First-principles data

Q: What does PET-OMAD-S (machine-learned potential) give for Ir4PtAl5 (space group P4/mmm) (remark: doubtful: it relaxed to a cell whose proportions differ from the given one's by over 8%)?
A: The bulk modulus B0 is 220 GPa.

Q: What does r2SCAN meta-GGA give for Fe3B2 (space group P4/mbm) (remark: doubtful)?
A: The bulk modulus B0 is 232 GPa.

Task: estimate the DFT (PBEsol) result for In2AlAs3 (space group C2).
Answer: bulk modulus B0 61 GPa

Task: estimate the DFT (PBEsol) result for RbCdSbCl6 (space group P312).
Answer: bulk modulus B0 14 GPa

Task: estimate the rVV10 result for Hf4TaSe10 (space group P-3m1).
Answer: bulk modulus B0 37 GPa

Q: What does DFT (PBEsol) give for Ti3AsSe3 (space group P63/m)?
A: The bulk modulus B0 is 67 GPa.

Task: estimate the DFT (PBEsol) result for HfZrSn (space group P-62m).
Answer: bulk modulus B0 121 GPa

Q: What does BEEF-vdW give for Ga4P2SbAs (space group Pm)?
A: The bulk modulus B0 is 59 GPa.

Q: What does PET-OMat-S+D3(BJ) (machine-learned potential) give for In2Al2BAs3P2 (space group Cm)?
A: The bulk modulus B0 is 75 GPa.

Task: estimate the EAM (force field) result for Au3Ag4 (space group Immm).
Answer: bulk modulus B0 129 GPa

Task: estimate the DFT (PBEsol) result for ScGa2AlN4 (space group Pm).
Answer: bulk modulus B0 176 GPa

Task: estimate the DFT (PBEsol) result for RuNi4Al5 (space group P4/m).
Answer: bulk modulus B0 181 GPa